orthorhombic InGaAl₆P₄As₄ [Imm2]; PET-OMat-S+D3(BJ) (machine-learned potential); bulk elastic modulus: 76 GPa
monoclinic Fr₃YLu₂S₆ [C2/m]; hybrid DFT (HSE06); bulk elastic modulus: 45 GPa